DFT results

PBEsol+U run on ZrTi5N4O6 (Cm), -0.5% biaxial strain parallel to (001) finished: computed direct band gap = 2.209 eV
GGA-PBEsol run on Pb3Ti2SnO9 (P4mm), -0.8% biaxial strain parallel to (001) finished: atomic volume = 13.0 Å^3/atom